The reaction Se-Se + CH3OH → Se-OCH3 + H-Se of one molecule with one Se-Se bond in GeSe$_2$ (amorphous) (lowest obtained in a survey of bonds of the same type) was studied in r2SCAN+rVV10 (remark: barely checked against measurements; a learned potential made the glass; probably about 0.2 eV too low, to judge by coupled cluster on molecules; a higher saddle may lie on the way), where its transition state energy E$_{TS}$ (referenced to the free gas and pristine glass) equals 1.30 eV.
Within PBE0-D3(BJ) on r2SCAN+rVV10 geometries, the reaction Si-H + H2 → Si-H + H2 of one molecule with one Si-H bond in Si-rich hydrogenated amorphous silicon nitride (a-SiN:H, 13 at.% H, Si$_{52}$N$_{56}$H$_{16}$ supercell) (attack at Si bearing 1 H and 3 N, leaving H attached to 1 Si, one 1.48 Å bond chosen as representative) (remark: barely checked against measurements; the glass is a bond-switching model; other bonds change too; probably about 0.2 eV too low, to judge by coupled cluster on molecules) is found to have a transition state energy E$_{TS}$ (referenced to the free gas and pristine glass) of 2.38 eV and a transition-state energy above the molecule's lowest state beside the bond of 2.53 eV.
Within rev-vdW-DF2 on r2SCAN+rVV10 geometries, the reaction Al-O + HF → Al-F + H-O of one molecule with one Al-O bond in amorphous MgAl2O4 (at one 1.76 Å bond picked for a low transition state, with the attacked Al bonded to 4 O, and the leaving O to 2 Al and 1 Mg at angles of 109° and 151° to the bond) (remark: barely checked against measurements; a learned potential made the glass; other bonds change too; probably about 0.2 eV too low, to judge by coupled cluster on molecules; the search is unsure in glasses with a metal; the attacked bond doesn't fully break; a higher saddle may lie on the way) is found to have a transition state energy E$_{TS}$ (referenced to the free gas and pristine glass) of -0.35 eV.
The reaction Ta-N + H2 → Ta-H + H-N of one molecule with one Ta-N bond in amorphous Ta3N5 (lowest found in a search over such bonds) was studied in r2SCAN+rVV10 (remark: barely checked against measurements; a learned potential made the glass; probably about 0.2 eV too low, to judge by coupled cluster on molecules; the search is unsure in glasses with a metal; the attacked bond doesn't fully break), where its transition state energy E$_{TS}$ (referenced to the free gas and pristine glass) equals 0.71 eV.
The reaction Sr-O + H2 → Sr-H + H-O of one molecule with one Sr-O bond in SrTiO$_3$ (amorphous) (at one 2.55 Å bond chosen for a low-lying TS, where the attacked Sr has 8 O neighbors and the leaving O has 2 Ti and 2 Sr, at 99°, 118° and 155° to the bond) was studied in r2SCAN on r2SCAN+rVV10 geometries (remark: barely checked against measurements; a learned potential made the glass; other bonds change too; probably about 0.2 eV too low, to judge by coupled cluster on molecules; the search is unsure in glasses with a metal; reducing the cations instead may be far more favourable; the attacked bond doesn't fully break), where its transition state energy E$_{TS}$ (referenced to the free gas and pristine glass) equals 0.56 eV and its transition-state energy above the molecule's lowest state beside the bond equals 0.14 eV.
The reaction Si-C + CH3OH → Si-OCH3 + H-C of one molecule with one Si-C bond in CH$_2$-bridged OSG (SiCOH) with CH$_2$ at 25% of the bridging sites (modeled as Si$_{32}$C$_{16}$O$_{48}$H$_{32}$) (lowest obtained in a survey of bonds of the same type) was studied in r2SCAN on r2SCAN+rVV10 geometries (remark: barely checked against measurements; the glass is a bond-switching model; probably about 0.2 eV too low, to judge by coupled cluster on molecules), where its transition state energy E$_{TS}$ (referenced to the free gas and pristine glass) equals 1.57 eV.
The etch step (*O)SiF3 + H2O(g) + H2O(g) → *OH + H2O(g) + SiF3(OH)(g) (H2O breaking the last Si-O back bond, with a second H2O as the proton's relay; once the site has reacted with 2 HF) on amorphous SiO$_2$ surface with a coverage of 4.1 OH/nm² (Si site, reactant r(Si-F) = 1.56, 1.57, 1.57 Å and r(Si-O) = 1.60 Å, rupture of the 1.60 Å bond, A$_{cell}$ = 1.45 nm²) was studied in HSE06-D3(BJ)//r2SCAN+rVV10 with a CCSD(T) cluster correction (remark: r2SCAN+rVV10 missed its lab check on barriers; one patch of a glass that a learned potential made; one site of one small amorphous model; the surface is metastable, as it has a lower form), where its transition-state energy relative to the separated reactants equals -0.29 eV and its energy barrier for the back reaction from the adsorbed product complex equals 0.36 eV.
Within rev-vdW-DF2 on r2SCAN+rVV10 geometries, the reaction Hf-O + H2 → Hf-H + H-O of one molecule with one Hf-O bond in Hf$_2$Si$_2$O$_5$N$_2$ (amorphous) (one scissile bond of 2.21 Å selected for a low-lying transition state, with 6 O around the target Hf and 3 Hf around the leaving O, whose other bonds are at 99° and 137° to it) (remark: barely checked against measurements; a learned potential made the glass; other bonds change too; probably about 0.2 eV too low, to judge by coupled cluster on molecules; the search is unsure in glasses with a metal; the attacked bond doesn't fully break; a higher saddle may lie on the way) is found to have a transition state energy E$_{TS}$ (referenced to the free gas and pristine glass) of 0.78 eV and a transition-state energy above the molecule's lowest state beside the bond of 0.94 eV.
The reaction Si-N + HBr → Si-Br + H-N of one molecule with one Si-N bond in amorphous SiOCN with 11 at.% H (Si$_{40}$O$_{40}$N$_{18}$C$_{10}$H$_{14}$ model) (single representative site, bond length 1.78 Å, nearest neighbors 1 O, 2 N and 1 C for the attacked Si and 3 Si for the leaving N, Si–N–Si angles of 109° and 126° with the breaking bond) was studied in r2SCAN+rVV10 (remark: barely checked against measurements; the glass is a bond-switching model; probably about 0.2 eV too low, to judge by coupled cluster on molecules; the attacked bond doesn't fully break), where its transition state energy E$_{TS}$ (referenced to the free gas and pristine glass) equals 1.36 eV and its transition-state energy above the molecule's lowest state beside the bond equals 1.95 eV.
The reaction Si-O + CH3OH → Si-OCH3 + H-O of one molecule with one Si-O bond in carbon-doped oxide (SiCOH) with one CH3 for every three Si (amorphous Si$_{30}$C$_{10}$O$_{55}$H$_{30}$ model) (scissile bond 1.63 Å, one site picked for low product energy, Si reaction center bound to 3 O and 1 C, departing O bound to 2 Si at 151° from the scissile bond) was studied in r2SCAN+rVV10 (remark: barely checked against measurements; the glass is a bond-switching model; probably about 0.2 eV too low, to judge by coupled cluster on molecules), where its transition state energy E$_{TS}$ (referenced to the free gas and pristine glass) equals 0.96 eV and its transition-state energy above the molecule's lowest state beside the bond equals 1.19 eV.
Within rev-vdW-DF2 on r2SCAN+rVV10 geometries, the reaction Si-H + HBr → Si-Br + H2 of one molecule with one Si-H bond in amorphous hydrogenated silicon carbonitride (a-SiCN:H) containing 21 at.% hydrogen (Si$_{46}$N$_{32}$C$_{26}$H$_{28}$ model) (at a representative 1.49 Å Si–H bond, with the attacked Si coordinated by 1 H, 1 N and 2 C, and the leaving H by 1 Si) (remark: barely checked against measurements; the glass is a bond-switching model; this glass's gap and easiest reactions may be those of defects; probably about 0.2 eV too low, to judge by coupled cluster on molecules) is found to have a transition state energy E$_{TS}$ (referenced to the free gas and pristine glass) of 1.74 eV and a transition-state energy above the molecule's lowest state beside the bond of 0.38 eV.
Within rev-vdW-DF2 on r2SCAN+rVV10 geometries, the reaction Si-CH3 + HBr → Si-Br + CH4 of one molecule with one Si-CH3 bond in hydrogenated amorphous silicon carbide (SiC:H) with 42% H (modelled as Si40C44H60) (at one 1.89 Å bond picked as typical, with the attacked Si bonded to 4 C, and the leaving C to 3 H and 1 Si at angles of 111°, 111° and 112° to the bond) (remark: barely checked against measurements; the glass is a bond-switching model; probably about 0.2 eV too low, to judge by coupled cluster on molecules) is found to have a transition state energy E$_{TS}$ (referenced to the free gas and pristine glass) of 1.55 eV and a transition-state energy above the molecule's lowest state beside the bond of 0.70 eV.
The reaction N-SiHCl2* + NH2 → N-SiHCl(NH2)* + Cl (ligand's substitution by a radical; following N-H* + SiHCl3 → N-SiHCl2* + HCl; the grafted Si is bonded to one NH of the surface) on β-Si$_3$N$_4$(0001) terminated with 6.0 NH$_2$ and 6.0 NH groups per nm² (1.50 nm² surface cell) was studied in HSE06-D3(BJ)//r2SCAN+rVV10 with a CCSD(T) cluster correction (remark: not checked against measurements; a barrierless path may exist; a higher saddle may lie on the way; a lower path may exist), where its transition-state energy relative to the separated reactants equals 0.30 eV.
Within r2SCAN on r2SCAN+rVV10 geometries, the reaction B-O + HBr → B-Br + H-O of one molecule with one B-O bond in BPSG oxide with atomic ratios B/Si = 3/14 and P/Si = 2/14 (simulation cell Si$_{28}$B$_6$P$_4$O$_{75}$) (one typical site, d(B–O) = 1.38 Å, ∠B–O–P = 142°, attacked B coordination 3 O, leaving O coordination 1 B + 1 P) (remark: barely checked against measurements; the glass is a bond-switching model; probably about 0.2 eV too low, to judge by coupled cluster on molecules; a higher saddle may lie on the way) is found to have a transition state energy E$_{TS}$ (referenced to the free gas and pristine glass) of 1.87 eV and a transition-state energy above the molecule's lowest state beside the bond of 1.57 eV.
The reaction Si-O + H2S → Si-SH + H-O of one molecule with one Si-O bond in Si$_2$N$_2$O (amorphous) (lowest obtained in a survey of bonds of the same type) was studied in PBE0-D3(BJ) on r2SCAN+rVV10 geometries (remark: barely checked against measurements; a learned potential made the glass; probably about 0.2 eV too low, to judge by coupled cluster on molecules; the attacked bond doesn't fully break), where its transition state energy E$_{TS}$ (referenced to the free gas and pristine glass) equals 0.53 eV.
Within PBE0-D3(BJ) on r2SCAN+rVV10 geometries, the reaction Al-O + H2 → Al-H + H-O of one molecule with one Al-O bond in LaAlO$_3$ (amorphous) (one representative site: d(Al–O) = 1.78 Å, attacked Al neighbors 4 O, leaving O neighbors 2 Al + 1 La, ∠Al–O–X = 114°, 122° from this bond) (remark: barely checked against measurements; a learned potential made the glass; other bonds change too; probably about 0.2 eV too low, to judge by coupled cluster on molecules; the search is unsure in glasses with a metal) is found to have a transition state energy E$_{TS}$ (referenced to the free gas and pristine glass) of 2.11 eV.
The reaction Sn-O + H2 → Sn-H + H-O of one molecule with one Sn-O bond in SnO$_2$ (amorphous) (at one typical bond) was studied in rev-vdW-DF2 on r2SCAN+rVV10 geometries (remark: barely checked against measurements; a learned potential made the glass; probably about 0.2 eV too low, to judge by coupled cluster on molecules; the search is unsure in glasses with a metal; reducing the cations instead may be far more favourable; many such bonds gave no path; the attacked bond doesn't fully break), where its transition state energy E$_{TS}$ (referenced to the free gas and pristine glass) equals 2.08 eV.
Within r2SCAN on r2SCAN+rVV10 geometries, the reaction Ge-Ge + HF → Ge-F + H-Ge of one molecule with one Ge-Ge bond in amorphous GeSe (at one 2.59 Å bond picked for a low transition state, with the attacked Ge bonded to 2 Se and 1 Ge, and the leaving Ge to 3 Se and 1 Ge at angles of 107°, 116° and 122° to the bond) (remark: barely checked against measurements; a learned potential made the glass; probably about 0.2 eV too low, to judge by coupled cluster on molecules) is found to have a transition state energy E$_{TS}$ (referenced to the free gas and pristine glass) of 0.71 eV and a transition-state energy above the molecule's lowest state beside the bond of 0.70 eV.
The reaction Si-O + H2O → Si-OH + H-O of one molecule with one Si-O bond in TiSi$_2$O$_6$ (amorphous) (one typical site, d(Si–O) = 1.61 Å, ∠Si–O–Ti = 139°, attacked Si coordination 4 O, leaving O coordination 1 Si + 1 Ti) was studied in r2SCAN+rVV10 (remark: barely checked against measurements; a learned potential made the glass; other bonds change too; probably about 0.2 eV too low, to judge by coupled cluster on molecules; the search is unsure in glasses with a metal; the attacked bond doesn't fully break; a higher saddle may lie on the way; counted from a lower form of the glass), where its transition state energy E$_{TS}$ (referenced to the free gas and pristine glass) equals 0.80 eV.
Within r2SCAN on r2SCAN+rVV10 geometries, the reaction Si-O + CH3OH → Si-OCH3 + H-O of one molecule with one Si-O bond in OSG (SiCOH) with one methyl group per Si atom (modeled as Si$_{22}$C$_{22}$O$_{33}$H$_{66}$) (at a typical Si–O–Si linkage of 148°, breaking bond 1.63 Å, target Si bonded to 3 O and 1 C, leaving O to 2 Si) (remark: barely checked against measurements; the glass is a bond-switching model; probably about 0.2 eV too low, to judge by coupled cluster on molecules) is found to have a transition state energy E$_{TS}$ (referenced to the free gas and pristine glass) of 1.80 eV and a transition-state energy above the molecule's lowest state beside the bond of 1.82 eV.
Within PBE0-D3(BJ) on r2SCAN+rVV10 geometries, the reaction Zr-O + H2 → Zr-H + H-O of one molecule with one Zr-O bond in Zr$_2$Al$_2$O$_7$ (amorphous) (one 2 Å bond screened for low product energy, nearest neighbours 6 O for the attacked Zr and 3 Zr for the leaving O, whose remaining bonds lie 103° and 126° from this one) (remark: barely checked against measurements; a learned potential made the glass; other bonds change too; probably about 0.2 eV too low, to judge by coupled cluster on molecules; the search is unsure in glasses with a metal; the attacked bond doesn't fully break) is found to have a transition state energy E$_{TS}$ (referenced to the free gas and pristine glass) of 1.16 eV.
The reaction Ti-O + H2S → Ti-SH + H-O of one molecule with one Ti-O bond in TiO$_2$ (amorphous) (one scissile bond of 1.88 Å selected for a low-lying transition state, with 6 O around the target Ti and 3 Ti around the leaving O, whose other bonds are at 94° and 131° to it) was studied in r2SCAN on r2SCAN+rVV10 geometries (remark: barely checked against measurements; a learned potential made the glass; other bonds change too; probably about 0.2 eV too low, to judge by coupled cluster on molecules; the search is unsure in glasses with a metal; the attacked bond doesn't fully break; includes a lasting rearrangement of the glass; a higher saddle may lie on the way), where its transition state energy E$_{TS}$ (referenced to the free gas and pristine glass) equals 1.23 eV.
The reaction Ga-O + H2O → Ga-OH + H-O of one molecule with one Ga-O bond in InGaZnO$_4$ (amorphous) (one representative site: d(Ga–O) = 1.84 Å, attacked Ga neighbors 4 O, leaving O neighbors 2 Ga + 1 Zn, ∠Ga–O–X = 115°, 122° from this bond) was studied in r2SCAN+rVV10 (remark: barely checked against measurements; a learned potential made the glass; other bonds change too; probably about 0.2 eV too low, to judge by coupled cluster on molecules; the search is unsure in glasses with a metal; the attacked bond doesn't fully break; a higher saddle may lie on the way), where its transition state energy E$_{TS}$ (referenced to the free gas and pristine glass) equals 1.49 eV.
The reaction Al-O + NH3 → Al-NH2 + H-O of one molecule with one Al-O bond in Al$_3$O$_3$N (amorphous) (O bound to 3 Al is displaced from Al with 3 O and 2 N ligands, at a single representative 1.98 Å bond forming Al–O–Al angles of 88° and 123°) was studied in PBE0-D3(BJ) on r2SCAN+rVV10 geometries (remark: barely checked against measurements; a learned potential made the glass; other bonds change too; probably about 0.2 eV too low, to judge by coupled cluster on molecules; the search is unsure in glasses with a metal), where its transition state energy E$_{TS}$ (referenced to the free gas and pristine glass) equals 2.73 eV.
Within rev-vdW-DF2 on r2SCAN+rVV10 geometries, the reaction Si-Si + HCl → Si-Cl + H-Si of one molecule with one Si-Si bond in hydrogenated amorphous Si network (H$_{12}$Si$_{108}$) in which 10% of the atoms are H (at a representative 2.29 Å bond whose attacked Si binds 1 H and 3 Si and whose leaving Si binds 4 Si at 103°, 113° and 123° to the bond) (remark: barely checked against measurements; a learned potential made the glass; some cells of the glass have a lower form; probably about 0.2 eV too low, to judge by coupled cluster on molecules; the attacked bond doesn't fully break) is found to have a transition state energy E$_{TS}$ (referenced to the free gas and pristine glass) of 0.94 eV.
The reaction Si-O + H2S → Si-SH + H-O of one molecule with one Si-O bond in H-free a-SiO_xC_y with 9 at.% C (cell composition Si$_{42}$C$_{10}$O$_{64}$) (one bond chosen for a low TS, 1.68 Å long, coordination 3 O + 1 C at the attacked Si and 2 Si at the leaving O, angle at that O 125°) was studied in PBE0-D3(BJ) on r2SCAN+rVV10 geometries (remark: barely checked against measurements; the glass is a bond-switching model; probably about 0.2 eV too low, to judge by coupled cluster on molecules), where its transition state energy E$_{TS}$ (referenced to the free gas and pristine glass) equals 0.42 eV and its transition-state energy above the molecule's lowest state beside the bond equals 0.95 eV.
Within PBE0-D3(BJ) on r2SCAN+rVV10 geometries, the reaction Si-O + HBr → Si-Br + H-O of one molecule with one Si-O bond in amorphous SiO2 with one OH group to six Si (modelled as Si36O75H6) (lowest found in a search over such bonds) (remark: barely checked against measurements; the glass is a bond-switching model; probably about 0.2 eV too low, to judge by coupled cluster on molecules; a higher saddle may lie on the way) is found to have a transition state energy E$_{TS}$ (referenced to the free gas and pristine glass) of 0.60 eV.
The reaction Al-O + HBr → Al-Br + H-O of one molecule with one Al-O bond in Al$_2$SiO$_5$ (amorphous) (single typical site: bond length 1.81 Å, Al under attack with 4 O neighbors, departing O with 3 Al neighbors and angles to the bond of 110° and 115°) was studied in rev-vdW-DF2 on r2SCAN+rVV10 geometries (remark: barely checked against measurements; a learned potential made the glass; other bonds change too; probably about 0.2 eV too low, to judge by coupled cluster on molecules; the search is unsure in glasses with a metal; the attacked bond doesn't fully break), where its transition state energy E$_{TS}$ (referenced to the free gas and pristine glass) equals 2.98 eV and its transition-state energy above the molecule's lowest state beside the bond equals 0.95 eV.
Within rev-vdW-DF2//r2SCAN+rVV10, the reaction O-H* + SiCl4 → O-SiCl3* + HCl (first ligand exchange) on hydroxylated β-Ga$_2$O$_3$(010), with 5.8 terminal OH and 5.8 bridging OH per nm² (1.37 nm² supercell) (remark: r2SCAN+rVV10 missed its lab check on barriers; a higher saddle may lie on the way) is found to have a transition-state energy relative to the separated reactants of -0.26 eV and an E$_b$,rev from an intermediate state of 0.91 eV.
Within PBE0-D3(BJ) on r2SCAN+rVV10 geometries, the reaction Si-O + H2S → Si-SH + H-O of one molecule with one Si-O bond in phosphosilicate glass (PSG) with P:Si = 1:8 (Si$_{32}$P$_4$O$_{74}$ model) (averaged over 3 representative bonds) (remark: barely checked against measurements; the glass is a bond-switching model; probably about 0.2 eV too low, to judge by coupled cluster on molecules) is found to have a transition state energy E$_{TS}$ (referenced to the free gas and pristine glass) of 2.33 eV and a transition-state energy above the molecule's lowest state beside the bond of 2.02 eV.
Within PBE0-D3(BJ) on r2SCAN+rVV10 geometries, the reaction Zr-O + NH3 → Zr-NH2 + H-O of one molecule with one Zr-O bond in a-ZrSiO<sub>4</sub> (one typical reaction site, bond length 2.24 Å, first shell of the attacked Zr: 6 O, of the leaving O: 1 Si and 2 Zr at 106° and 129° to the bond) (remark: barely checked against measurements; a learned potential made the glass; other bonds change too; probably about 0.2 eV too low, to judge by coupled cluster on molecules; the search is unsure in glasses with a metal; the attacked bond doesn't fully break) is found to have a transition state energy E$_{TS}$ (referenced to the free gas and pristine glass) of 2.41 eV.
The reaction Si-CH3 + CH3OH → Si-OCH3 + CH4 of one molecule with one Si-CH3 bond in porous organosilica glass (SiCOH) with Me/Si = 2/3 (simulation cell: Si$_{27}$C$_{18}$O$_{45}$H$_{54}$) (for one representative 1.84 Å Si–C bond, attacked Si coordinated by 3 O and 1 C, leaving C by 3 H and 1 Si, at 109°, 111° and 112° to the breaking bond) was studied in r2SCAN+rVV10 (remark: barely checked against measurements; the glass is a bond-switching model; probably about 0.2 eV too low, to judge by coupled cluster on molecules), where its transition state energy E$_{TS}$ (referenced to the free gas and pristine glass) equals 1.65 eV and its transition-state energy above the molecule's lowest state beside the bond equals 2.16 eV.